Simulation summary

1. Cd4Zn2STe5 (space group Cm), Sb dopant on a Te site (site 1 of 5), 1/15 substitution: N12 (remark: doubtful: it includes the strain energy of another functional's geometry) substitutional energy 1.66 eV
2. hafnium tungsten nitride HfW3N2 (space group P4mm), C dopant on a N site (next to 4 Hf and 2 W), 1/8 substitution: HSE substitutional energy 1.80 eV
3. Ga2Al3PAs4 (space group R3m), Zn dopant on an Al site (site 2 of 3), 1/21 substitution: r²SCAN+SOC (remark: doubtful: it includes the strain energy of another functional's geometry) substitutional energy 1.41 eV
4. famatinite Cu3SbS4 (space group I-42m), Te substituting for Sb, 1 in 4: BEEF-vdW substitutional energy 1.18 eV
5. HfZrTaSe6 (space group P3m1), Cl substituting for Se (site 2 of 6), 1 in 24: PET-OMat-S (machine-learned potential) (remark: doubtful: it includes the strain energy of another functional's geometry) substitutional energy -0.64 eV
6. Ba-Ca compound Ba4Ca5 (space group I4/mmm), Y dopant on a Ba site, 1/12 substitution: r²SCAN+SOC (remark: doubtful: it includes the strain energy of another functional's geometry) substitutional energy 0.72 eV
7. scandium telluride Sc7Te (space group Cmcm), Se dopant on a Te site, 1/4 substitution: GGA-PBEsol (remark: doubtful: it relaxed to a cell whose proportions differ from the given one's by over 8%) substitutional energy -0.70 eV
8. Y-Ag-Zn-Ga compound Y2AgZn3Ga4 (space group P-4m2), Cd dopant on a Zn site (4-fold site), 1/12 substitution: GGA-PBEsol substitutional energy 0.24 eV
9. TaW3Se6Te2 (space group P3m1), Cl substituting for Se (site 6 of 6), 1 in 18: r²SCAN+D3(BJ) substitutional energy 1.02 eV
10. Mo-Al compound MoAl12 (space group Im-3), Nb dopant on a Mo site, 1/4 substitution: GGA-PBEsol (remark: doubtful) substitutional energy 0.44 eV
11. stannite copper zinc germanium selenide, Ir dopant on a Ge site, 1/4 substitution: r²SCAN+SOC substitutional energy 1.71 eV
12. TiIrP (space group P31m), C substituting for P (9-fold site), 1 in 9: SCAN (remark: doubtful: it includes the strain energy of another functional's geometry) substitutional energy 2.61 eV
13. La4NS3Cl3 (space group P63mc), As dopant on a N site, 1/4 substitution: LDA (remark: doubtful: it includes the strain energy of another functional's geometry) substitutional energy 4.48 eV
14. magnesium cadmium zinc oxide MgCdZn6O8 (space group Pm), P dopant on an O site (site 5 of 8), 1/16 substitution: LDA (remark: doubtful: it includes the strain energy of another functional's geometry) substitutional energy 4.87 eV
15. Ca3IrNi6B2 (space group C2/m), Ga substituting for B, 1 in 6: BEEF-vdW (remark: doubtful: it includes the strain energy of another functional's geometry) substitutional energy 1.00 eV
16. Ca10Bi4O3 (space group I4/mmm), N substituting for O (6-fold site), 1 in 6: HSE (remark: doubtful) substitutional energy 2.22 eV
17. magnesium nickel oxide MgNi2O4 (space group Cmcm), Co dopant on a Ni site, 1/12 substitution: r²SCAN substitutional energy -0.66 eV
18. GaAlPSb (space group Pm), Zn dopant on an Al site (site 1 of 3), 1/12 substitution: r²SCAN-L (remark: doubtful: it includes the strain energy of another functional's geometry) substitutional energy 0.66 eV
19. zinc silicate-II, Mo dopant on a Si site, 1/6 substitution: SCAN+rVV10 (remark: doubtful: it includes the strain energy of another functional's geometry) substitutional energy 5.07 eV
20. Al2S2ClBr (space group Cm), Se dopant on a S site (site 2 of 2), 1/12 substitution: rVV10 substitutional energy 0.64 eV
21. BaSi4O9 (space group P-6c2), Re substituting for Si (4-fold site), 1 in 8: LDA (remark: doubtful: it includes the strain energy of another functional's geometry) substitutional energy 6.77 eV
22. Mg-Zr-Ir compound MgZr2Ir3 (space group P4/mmm), Pt dopant on an Ir site (next to 6 Ir, 4 Mg and 4 Zr), 1/12 substitution: r²SCAN+rVV10 substitutional energy -0.30 eV
23. Nb6IrSn (space group Pm-3), Zn substituting for Sn, 1 in 4: r²SCAN substitutional energy 0.17 eV
24. palladium boride Pd13B2 (space group P-1), C dopant on a B site, 1/4 substitution: OFR2 (remark: doubtful: it includes the strain energy of another functional's geometry) substitutional energy 1.48 eV